First-principles data

PBEsol gives Ga3Al2InSb6 (Cm) (+1.6% uniaxial strain along [100]) a V/N of 24 Å3/atom. PBE predicts that Cu₂InAlSe₄ (P3̄m1) has a V/N of 25 Å3/atom.